DFT results

[GGA-PBEsol] Al1 N2 Ta1 (P3m1), (11-20) slab, 4.7-Å-thick slab: surface energy = 1.7 J/m2
[HSE] Ge1 Te4 Zn2 (I-42m), (101) slab, 21.3-Å-thick slab: surface energy = 0.2 J/m2
[r²SCAN] Ag3 Br1 Se3 Te1 (R3m), P incorporated on the Se sublattice (P_Se), 1 out of 12: net spin moment of the cell = 1 μB, largest spin moment on one atom = 0.312 μB
[LDA] Mg1 O2 Zn1 (P3m1), neutral missing Zn atom (v_Zn), simulation box of 36 atoms: net spin moment of the cell = 2 μB, largest spin moment on one atom = 0.331 μB